formula  symmetry  functional  crystallographic density Dx [g cm⁻³]  signed distance to the hull of all other phases (positive above) [meV per atom]  E_coh [eV per atom]
tetragonal Ba₂RuO₃(BO₃)  P4̄2₁m  r²SCAN  6.10  53  5.72
tetragonal Cs₅Zr₂Br₂F₁₁  I4/mmm  r²SCAN  3.76  51  4.72